Computed values

* MgIn2GeN4 (I-42m), -1.5% biaxial strain in the (100) plane: PBEsol calculated minimum vertical band gap 0.849 eV